First-principles data

Within r2SCAN+rVV10, PdSCl4 [C2/c] is found to have a density of states effective mass for electrons of 2.4 m_e, an effective conduction band density of states (300 K) of 9.5e+19 cm⁻³, an energy of the next conduction band above the lowest one of 0.00 eV, a hole effective mass mh* of 16 m_e, a valence band DOS mass of 9.5 m_e and an effective density of states in the valence band at 300 K of 7.3e+20 cm⁻³. RbBi(SeO4)2 [P-3] was studied in DFT-r2SCAN, where its density of states effective mass for electrons equals 0.67 m_e, its effective conduction band density of states (300 K) equals 1.4e+19 cm⁻³, its energy of the next conduction band above the lowest one equals 1.17 eV, its hole effective mass mh* equals 7.8 m_e, its valence band DOS mass equals 16 m_e and its effective density of states in the valence band at 300 K equals 1.5e+21 cm⁻³.